Simulation summary

Within r2SCAN meta-GGA, AlIn2As3 (space group Imm2, No. 44) (with the lattice vectors of In2AlP3) is found to have a mean distance to the nearest neighbour of 2.432 Å and a mean distance from the As site to its 4 nearest neighbours of 2.493 Å.